{"compound": "LiPd2Sn", "space_group": "Fm-3m", "method": "PET-OMat-S (machine-learned potential)", "formation energy per atom [eV per atom]": -0.66}
{"compound": "GeSc2Se2Te2", "space_group": "Imm2", "system": "(100) surface, 8.4 Å film", "method": "DFT-PBEsol", "γ_surf [J/m²]": 0.32}
{"compound": "HfSn2S2Se4", "space_group": "Cm", "method": "AM05", "remark": "doubtful: it includes the strain energy of another functional's geometry", "formation energy per atom [eV per atom]": -0.71}
{"compound": "rock-salt tin antimonide", "space_group": "Fm-3m", "system": "(001) face, 12.4 Å thick layer", "method": "DFT-PBE", "remark": "doubtful", "density of states within about 0.2 eV of the Fermi energy [states/eV per atom]": 0.536}
{"compound": "monoclinic hafnium oxide", "system": "point defect N_{O} (4-fold site), on 1 of 16 sublattice sites", "expt.": "undoped HfO2 (monoclinic, P21/c): band gap = 5.7 eV", "method": "HSE06@PBE", "computed width of the largest electronic gap close to EF [eV]": 3.401, "computed energy gap between occupied and unoccupied states [eV]": 1.911, "net spin magnetisation per cell [Bohr magnetons]": 1, "maximum local spin moment [Bohr magnetons]": 0.231}
{"compound": "ferroelectric lithium niobate", "system": "(11-20) face, 5.1 Å thick layer", "method": "DFT-PBE", "ionization potential [eV]": 6.76}
{"compound": "HfSnS3Se", "space_group": "P3m1", "method": "DFT (r2SCAN)", "computed width of the largest electronic gap close to EF [eV]": 0.877, "computed energy gap between occupied and unoccupied states [eV]": 0.877}
{"compound": "Sc2AlInO6", "space_group": "R3", "method": "hybrid DFT (HSE06)", "computed bandgap [eV]": 5.50}
{"compound": "w-boron nitride", "system": "(10-10) face, 8.8 Å thick layer", "expt.": "BN (cubic, F-43m): electron affinity = -0.3 eV", "method": "WC", "conduction band minimum below the vacuum level [eV]": 2.69}
{"compound": "Fe2Pt3Pd3", "space_group": "P4mm", "system": "Cu substituting for Fe (next to 8 Pd and 4 Pt), 25% Cu", "method": "DFT-PBE", "density of states within about 0.4 eV of the Fermi energy [states/eV per atom]": 1.009, "near-EF spin polarization [%]": -25.71, "net spin magnetisation per cell [Bohr magnetons]": 12.86, "maximum local spin moment [Bohr magnetons]": 3.266}
{"compound": "FeCoPt", "space_group": "P3m1", "system": "(11-20) face, 6.6 Å thick layer", "method": "DFT-PBEsol", "density of states within about 0.2 eV of the Fermi energy [states/eV per atom]": 1.097, "near-EF spin polarization [%]": -56.16, "maximum local spin moment [Bohr magnetons]": 2.981}
{"compound": "TaVC2", "space_group": "Pmm2", "method": "DFT (r2SCAN)", "remark": "doubtful", "cell volume per atom [Å3/atom]": 10.5}
{"compound": "zinc-blende BP", "space_group": "F-43m", "system": "(110) surface, 9.6 Å film", "method": "r²SCAN+D3(BJ)", "conduction band minimum below the vacuum level [eV]": 5.03}
{"compound": "Cd2MgZnTe4", "space_group": "I-4", "method": "revPBE+D3(BJ)", "harmonic average of the effective mass of holes over crystal directions [mₑ]": 0.238, "enthalpy of mixing ΔH_mix from the I-42d end members CdZnTe2 and CdMgTe2 [meV atom⁻¹]": 4.153}
{"compound": "VSnO4", "space_group": "Cmmm", "system": "(100) face, 13.0 Å thick layer", "method": "DFT-PBEsol", "conduction band minimum below the vacuum level [eV]": 6.33}
{"compound": "GaAl", "space_group": "R-3m", "system": "point defect Ge_{Ga}, on 1 of 16 sublattice sites", "method": "DFT-PBEsol", "remark": "doubtful", "density of states within about 0.4 eV of the Fermi energy [states/eV per atom]": 0.385}
{"compound": "TiWSi4", "space_group": "Amm2", "system": "(010) face, 5.0 Å thick layer", "method": "DFT-PBEsol", "density of states within about 0.2 eV of the Fermi energy [states/eV per atom]": 0.559}
{"compound": "Cd2MgS3", "space_group": "P3m1", "system": "point defect V_{S}^{0} (next to 1 Cd and 3 Mg), 24-atom supercell, referenced to the pure elements", "method": "DFT-PBEsol", "defect formation enthalpy ΔHf [eV]": 3.53}
{"compound": "GeSn3Si2N8", "space_group": "Pm", "method": "DFT-PBEsol", "electron effective mass [mₑ]": 0.24}
{"compound": "Ni2AlO4", "space_group": "I4_1/amd", "method": "DFT-PBE", "remark": "not the ground state; doubtful", "density of states within about 0.4 eV of the Fermi energy [states/eV per atom]": 0.473}
{"compound": "TaSnSe4", "space_group": "P2/m", "system": "sheet, 1 layer", "method": "rVV10", "remark": "doubtful: it includes the strain energy of another functional's geometry", "formation energy per atom [eV per atom]": -0.37}
{"compound": "cubic gallium arsenide", "system": "(110) face, 6.1 Å thick layer", "expt.": "surface energy = 0.73 J/m² (single crystal, (110) face, indentation bend fracture)", "method": "PET-MAD-S 1.6 (machine-learned potential)", "γ_surf [J/m²]": 0.72}
{"compound": "InGaSe2", "system": "point defect V_{Ga}^{0} in a sheet, supercell of 32 atoms", "method": "TPSS", "WF [eV]": 5.73}
{"compound": "MgZn2O3", "space_group": "Cm", "system": "point defect V_{Zn}^{0} (site 1 of 4), supercell of 36 atoms", "method": "DFT-PBE", "net spin magnetisation per cell [Bohr magnetons]": 2, "maximum local spin moment [Bohr magnetons]": 0.335}